DFT results

With r²SCAN+rVV10, we obtain for non-crystalline titanium zirconium oxide (Zr/(Ti+Zr) = 0.22) (remark: a learned potential made the glass) a minimum thermal conductivity κ_min at 300 K from the Cahill model of 1.2 W/m·K, a κ_min (Cahill-Pohl, high-T limit) of 1.4 W/m·K, a longitudinal elastic wave speed of 6.49 km s⁻¹ and a transverse sound velocity of 3.35 km s⁻¹.

With r²SCAN+rVV10, we obtain for non-crystalline HfTiZrOx (Hf:Ti:Zr = 52:26:22) (remark: a learned potential made the glass) a minimum thermal conductivity κ_min at 300 K from the Cahill model of 0.99 W/m·K, a κ_min (Cahill-Pohl, high-T limit) of 1.1 W/m·K, a longitudinal elastic wave speed of 5.21 km s⁻¹ and a transverse sound velocity of 2.69 km s⁻¹.

With r²SCAN+rVV10, we obtain for non-crystalline Ta0.57Bi0.43Ox (remark: a learned potential made the glass) a minimum thermal conductivity κ_min at 300 K from the Cahill model of 0.61 W/m·K, a κ_min (Cahill-Pohl, high-T limit) of 0.64 W/m·K, a longitudinal elastic wave speed of 3.26 km s⁻¹ and a transverse sound velocity of 1.82 km s⁻¹.

Calculations on non-crystalline Se0.38Te0.36Ge0.26 with r²SCAN+rVV10 (remark: a learned potential made the glass; its conductivities tend to be high) yield a minimum thermal conductivity κ_min at 300 K from the Cahill model of 0.24 W/m·K, a κ_min (Cahill-Pohl, high-T limit) of 0.25 W/m·K, a longitudinal elastic wave speed of 2.18 km s⁻¹ and a transverse sound velocity of 1.20 km s⁻¹.

With r²SCAN+rVV10, we obtain for non-crystalline Ta0.46Ti0.31Pb0.23Ox (remark: a learned potential made the glass) a minimum thermal conductivity κ_min at 300 K from the Cahill model of 0.68 W/m·K, a κ_min (Cahill-Pohl, high-T limit) of 0.72 W/m·K, a longitudinal elastic wave speed of 3.72 km s⁻¹ and a transverse sound velocity of 1.97 km s⁻¹.

With r²SCAN+rVV10, we obtain for non-crystalline silicon calcium oxynitride (Si0.79Ca0.21O1.347N0.296) (remark: a learned potential made the glass) a minimum thermal conductivity κ_min at 300 K from the Cahill model of 1.1 W/m·K, a κ_min (Cahill-Pohl, high-T limit) of 1.3 W/m·K, a longitudinal elastic wave speed of 5.99 km s⁻¹ and a transverse sound velocity of 3.48 km s⁻¹.

Calculations on non-crystalline Ti0.56Al0.44Ox with r²SCAN+rVV10 (remark: a learned potential made the glass) yield a minimum thermal conductivity κ_min at 300 K from the Cahill model of 1.3 W/m·K, a κ_min (Cahill-Pohl, high-T limit) of 1.7 W/m·K, a longitudinal elastic wave speed of 7.22 km s⁻¹ and a transverse sound velocity of 3.90 km s⁻¹.

Calculations on non-crystalline La0.59Al0.31Hf0.1Ox with r²SCAN+rVV10 (remark: a learned potential made the glass) yield a minimum thermal conductivity κ_min at 300 K from the Cahill model of 0.80 W/m·K, a κ_min (Cahill-Pohl, high-T limit) of 0.88 W/m·K, a longitudinal elastic wave speed of 4.78 km s⁻¹ and a transverse sound velocity of 2.44 km s⁻¹.

With r²SCAN+rVV10, we obtain for non-crystalline tin indium oxide (Sn0.76In0.24O1.88) (remark: a learned potential made the glass) a minimum thermal conductivity κ_min at 300 K from the Cahill model of 0.96 W/m·K, a κ_min (Cahill-Pohl, high-T limit) of 1.1 W/m·K, a longitudinal elastic wave speed of 5.29 km s⁻¹ and a transverse sound velocity of 2.67 km s⁻¹.

Calculations on non-crystalline TiSiOx (Ti:Si = 64:36) with r²SCAN+rVV10 (remark: a learned potential made the glass) yield a minimum thermal conductivity κ_min at 300 K from the Cahill model of 1.1 W/m·K, a κ_min (Cahill-Pohl, high-T limit) of 1.3 W/m·K, a longitudinal elastic wave speed of 5.98 km s⁻¹ and a transverse sound velocity of 3.38 km s⁻¹.

Calculations on non-crystalline titanium tellurium oxide (Ti/(Ti+Te) = 0.22) with r²SCAN+rVV10 (remark: a learned potential made the glass) yield a minimum thermal conductivity κ_min at 300 K from the Cahill model of 0.64 W/m·K, a κ_min (Cahill-Pohl, high-T limit) of 0.67 W/m·K, a longitudinal elastic wave speed of 3.46 km s⁻¹ and a transverse sound velocity of 1.94 km s⁻¹.

With r²SCAN+rVV10, we obtain for non-crystalline B0.76N0.24 (mass density 2.393 g cm⁻³) (remark: a learned potential made the glass) a minimum thermal conductivity κ_min at 300 K from the Cahill model of 1.9 W/m·K, a κ_min (Cahill-Pohl, high-T limit) of 3.7 W/m·K, a longitudinal elastic wave speed of 12.1 km s⁻¹ and a transverse sound velocity of 7.40 km s⁻¹.